Computed values

| formula | symmetry | functional | result |
|---|---|---|---|
| GaFe2C | P63/mmc | DFT-r2SCAN | magnetization M 0.00 μB/atom |
| BaTe2O7 | C2/c | DFT-r2SCAN | formation energy per atom -1.57 eV atom⁻¹ |
| NbKAs2 | C2/c | HSE06 with spin-orbit coupling | ΔE_g (smallest vertical gap minus band gap, HSE06 with SOC) 0.12 eV; E_g(HSE06) − E_g(HSE06+SOC) 0.00 eV |
| Sn2SrSb2 | R-3m | r2SCAN+rVV10 | mean atomic volume 32.1 Å3/atom |
| TaInTl2S5 | I4/m | DFT-r2SCAN | calculated VBM–CBM gap 1.52 eV |
| MnCH3PO3·H2O(100) surface | Pnma | r2SCAN+rVV10 | E_surf 0.08 J/m² |
| RhCo2Si | P-3m1 | DFT-r2SCAN | ρ_calc 8.55 g cm⁻³; formation energy ΔE_cp relative to the most competing phases 8 meV/atom; atomization energy per atom 5.32 eV atom⁻¹; N(E_F) 0.60 per eV per atom |
| Cr4GdNaS8 | Pmn21 | DFT-r2SCAN | B_0 86 GPa |